PBEsol run on P21/c HfO2 with Se substituting for 3.12% of the anions, variable-cell relaxation to zero stress, Hf32O62Se2 supercell finished: mean static permittivity (at fixed strain) = 20.1, lowest principal static permittivity (at fixed strain) = 16.4, middle principal static permittivity (at fixed strain) = 20.4, highest principal static permittivity (at fixed strain) = 23.4
HSE06 run on Ho-doped m-ZrO2 (P21/c), 12.5 cat% Ho, with 3.12% compensating O vacancies, relaxed lattice parameters and positions (zero stress), one Zr28Ho4O62 SQS, no configurational averaging finished: mean static permittivity (at fixed strain) = 19.1, lowest principal static permittivity (at fixed strain) = 16.7, middle principal static permittivity (at fixed strain) = 19.5, highest principal static permittivity (at fixed strain) = 21.1
PBEsol run on perovskite BaTiO3 with 6 Ba replaced by La and 6 Ti by Al in a supercell of 8 formula units, one quasi-random cell, stress-free, space group Ama2, pseudocubic axes a ≤ b ≤ c, single domain at 0 K and fixed strain (remark: the same calculation in r2SCAN+rVV10 missed its lab check) finished: mean static permittivity = 36.6, static permittivity along a = 42.9, static permittivity along b = 33.4, static permittivity along c = 33.4
HSE06 run on (Sc, Mo) co-doped monoclinic HfO2 (P21/c) with 12.5% Sc and 6.25% Mo on the cation sites, relaxed lattice parameters and positions (zero stress), one Hf26Sc4Mo2O64 SQS, no configurational averaging finished: mean static permittivity (at fixed strain) = 18.8, lowest principal static permittivity (at fixed strain) = 15.1, middle principal static permittivity (at fixed strain) = 19.4, highest principal static permittivity (at fixed strain) = 22.0
r2SCAN run on monoclinic (P21/c) HfO2 with S on 6.25% of the anion sites, stress-free, Hf32O60S4 cell finished: mean static permittivity (at fixed strain) = 20.0, lowest principal static permittivity (at fixed strain) = 17.1, middle principal static permittivity (at fixed strain) = 20.6, highest principal static permittivity (at fixed strain) = 22.3
LDA run on perovskite PbTiO3, (111) film at 0% biaxial strain, space group Cm, pseudocubic axes a ≤ b ≤ c, single domain at 0 K and fixed strain (remark: the same calculation in r2SCAN+rVV10 missed its lab check; the cell is polar, so this may be a frozen ferroelectric's response) finished: mean static permittivity = 320, static permittivity normal to the film = 224, static permittivity along a = 456, static permittivity along b = 456, static permittivity along c = 48.0
r2SCAN run on tetragonal (P42/nmc) HfO2 with La on 6.25% of the cation sites and H on 3.12% of the anion sites, stress-free, one quasi-random Hf30La2O62H2 cell (remark: the same calculation in r2SCAN+rVV10 missed its lab check; the tetragonal cell is distorted, and is tetragonal only on average) finished: mean static permittivity (at fixed strain) = 50.8, lowest principal static permittivity (at fixed strain) = 21.1, middle principal static permittivity (at fixed strain) = 52.4, highest principal static permittivity (at fixed strain) = 78.8
LDA run on perovskite cell of 8 SrTiO3 units with 4 of its strontium atoms replaced by barium, one quasi-random cell, (111) film at 0% biaxial strain, space group Cc, pseudocubic axes a ≤ b ≤ c, single domain at 0 K and fixed strain (remark: the same calculation in r2SCAN+rVV10 missed its lab check; for one orientation of the dopants; the cell is polar, so this may be a frozen ferroelectric's response; omits the quantum motion that keeps real SrTiO3 non-polar) finished: mean static permittivity = 232, static permittivity normal to the film = 267, static permittivity along a = 219, static permittivity along b = 239, static permittivity along c = 239